DFT results

DFT (LDA) gives CrNO4 in Cmcm a net magnetic moment μ of 0.2 Bohr magnetons per atom.
MACE-MPA-0 (machine-learned potential) predicts that AgAl3 in Pm-3m has a formation enthalpy of 0.0 eV/atom.
DFT-PBEsol predicts that Sc3InN4 in R-3m (+3.6% uniaxial strain along [1-100], other dimensions held) has a theoretical bandgap energy of 0.6 eV.
DFT (LDA) predicts that TiPBr in P-6m2 ((0001) in-plane biaxial strain of +1.5%) has an E(ε) − E(0) of 4.506 meV/atom and a mean in-plane stress σ∥ (positive = tensile) of 2.270 GPa.
DFT-PBEsol predicts that Al2InN3 in P3m1 has a V/N of 12 Å^3/atom.
PW91 gives a two-dimensional (2D) nanosheet of SnSeTe (biaxially strained in plane by +2.4%) (remark: doubtful) a work function Φ of 5.3 eV.
DFT (LDA) predicts that Ni3PdGe4 in Pm (remark: doubtful: it includes the strain energy of another functional's geometry) has a formation enthalpy of -0.4 eV/atom.
SevenNet-0 (machine-learned potential) predicts that Co4YLaP4 in C2/m ((001) in-plane biaxial strain of +2%) has a V/N of 15 Å^3/atom.